DFT results

r²SCAN+rVV10 predicts that a C atom (in a molecule with no bond to the surface; bonded to 2 H, O and C) of intact adsorbed EtOH on Si3N4 (amorphous, 4.3 NH2 + 4.3 NH per nm²) (areal coverage of 0.86 per square nanometer) (remark: one small patch, and a learned potential made the glass; the surface is metastable, as it has a lower form) has a shortest bond length C-H of 1.09 Å, a longest bond length C-H of 1.10 Å, a bond length C-O of 1.42 Å, a bond length C-C of 1.52 Å and a height above the adsorbate-free surface's top heavy atom of 1.0 Å.